Computed values

crystal & functional & remark & result \\
\hline
Im-3m Mo(100) on Pm-3m BaZrO3(100) & r2SCAN+rVV10 & - & shortest film–substrate distance 2.05 angstrom; potential step due to the interface dipole 1.39 eV \\
trigonal SnSe$_{2}$(0001)/rhombohedral ScCl$_{3}$(0001) & r2SCAN+rVV10 & - & interface separation energy 0.228 J/m2; shortest film–substrate distance 3.72 angstrom; potential step due to the interface dipole 0.0619 eV \\
cubic Ir(110)/rock-salt MgO(100), coincidence cell 2 & r2SCAN+rVV10 & - & shortest film–substrate distance 2.40 angstrom; potential step due to the interface dipole 2.10 eV \\
hexagonal Ti(0001)/orthorhombic MgGeN$_{2}$(100) & r2SCAN+rVV10 with HSE06 band edges & this method failed a lab check: a barrier's change between two metals on one substrate & Schottky barrier to the conduction band 1.24 eV; Schottky barrier to the valence band 2.93 eV \\
Pm-3m BaZrO3(110) on C2/m BaBiO3(10-1) & r2SCAN+rVV10 with HSE06 band edges & - & hole barrier from BaZrO$_{3}$ into BaBiO$_{3}$ -2.04 eV; electron barrier from BaBiO$_{3}$ into BaZrO$_{3}$ 2.05 eV \\
cubic Li$_{2}$Se(110) on cubic Ca$_{3}$SnO(110) & r2SCAN+rVV10 with HSE06 band edges & - & hole barrier from Li$_{2}$Se into Ca$_{3}$SnO -3.51 eV; electron barrier from Ca$_{3}$SnO into Li$_{2}$Se -0.0696 eV \\
monolayer MoSe2 on Ag(111) & r2SCAN+rVV10 with HSE06 band edges & this method failed a lab check: a barrier's change between two contacts, against spectra & Schottky barrier to the conduction band 0.438 eV; Schottky barrier to the valence band 1.37 eV \\
fcc Al(110)/trigonal Cs$_{2}$PtC$_{2}$(10$\bar{1}$0) & r2SCAN+rVV10 with HSE06 band edges & this method failed a lab check: a barrier's change between two metals on one substrate & Schottky barrier to the conduction band 1.47 eV; Schottky barrier to the valence band 0.0424 eV \\